Computed values

| formula | space group | functional | calculated band gap [eV] | observed |
|---|---|---|---|---|
| AlN | - | PBE+D3(BJ) | 4.18 | band gap 6.0 eV (wurtzite, 300 K) |
| zinc-blende AlP | F-43m | DFT-HSE06 | 2.38 | band gap 2.52 eV (zincblende, 300 K, indirect) |